Computed values

| Compound | Case | Functional | Remark | Shortest distance from the molecule's H to the surface's O [Å] | Net Bader charge of the adsorbed molecule [e] |
|---|---|---|---|---|---|
| a-SiO2 (4.1 OH/nm²) | H2O adsorbed on a full inhibitor layer of trimethoxy(propyl)silane (bound by Si(nPr)(OMe)3 + H* → SiC5H13O2* + CH4O; 2.8 per nm²), 1.45 nm² cell | r2SCAN+rVV10 | one patch of a glass that a learned potential made; the slab has a lower form | 1.91 | -0.02 |